DFT results

Calculations on SiH3Cl* → SiH2Cl* + H* on Si-precovered Co/Si-terminated CoSi(100) (13.7 Si/nm²) (surface cell area 1.17 nm²) with RPBE//rev-vdW-DF2 yield a reverse activation barrier from the separately adsorbed products of 2.00 eV and a transition-state energy relative to the gas-phase reactant of 0.95 eV.

Calculations on *CH3CH2I → *CH2CH2I + *H on Mo(110) predosed with bromine to 5.3 atoms nm⁻² (surface cell area 1.12 nm²) with r²SCAN+rVV10//rev-vdW-DF2 (remark: the same calculation in rev-vdW-DF2 missed its lab check on clean surfaces' barriers; the layer rearranges into a higher form than its reference, and a lower one may exist; an adsorbed state may be short-lived; the saddle is mainly another motion than the bond's breaking; further bonds break past the saddle) yield a reverse activation barrier from the separately adsorbed products of 0.34 eV.

With RPBE//rev-vdW-DF2, we obtain for N2O* → N2* + O* on Rh(111) already carrying 9.9 × 10¹⁴ CO/cm² (surface cell area 1.01 nm²) (remark: the saddle is mainly another motion than the bond's breaking) a reverse activation barrier from the separately adsorbed products of 2.64 eV, a transition-state energy relative to the gas-phase reactant of 1.66 eV and a change in transition-state energy from the clean surface, with both energies relative to the gas of 1.27 eV.

Calculations on the reaction HCOOH* → HCO* + OH* on Ru(10-15) precovered with 1.2 dmbd per nm² (1.69 nm² cell, dmbd: 2,3-dimethylbutadiene) with r²SCAN+rVV10//rev-vdW-DF2 (remark: the same calculation in rev-vdW-DF2 missed its lab check on clean surfaces' barriers) yield a reverse activation barrier from the separately adsorbed products of 1.74 eV.

Calculations on Si3H8* ⟶ SiH3SiH2* + SiH3* on Ni/Si-terminated NiSi(111) with a CO areal density of 8.6 per nm² (surface cell area 1.16 nm²) with RPBE//rev-vdW-DF2 (remark: the surface itself rearranges; the layer rearranges into a higher form than its reference, and a lower one may exist; the barrier may be too high, as the path starts above the reactants' lowest state) yield a reverse activation barrier from the separately adsorbed products of 3.46 eV.

Calculations on SiH2Cl2* ⟶ SiH2Cl* + Cl* on a 8.9 nm⁻² Cl-precovered, Si-terminated Mo3Si(110) surface (surface cell area 1.35 nm²) with optB88-vdW//rev-vdW-DF2 (remark: the same calculation in rev-vdW-DF2 missed its lab check on clean surfaces' barriers; the layer rearranges into a higher form than its reference, and a lower one may exist; DFT didn't follow the whole path) yield a reverse activation barrier from the separately adsorbed products of 1.02 eV and a transition-state energy relative to the gas-phase reactant of 2.78 eV.